First-principles data

r²SCAN predicts that a dilute Ru solute in Cu2MnAl Heusler alloy in Fm-3m (remark: it replaces Cu; with a chemical potential of -0.13 eV for the replaced atom) has a solution energy relative to the elemental solute of -0.51 eV.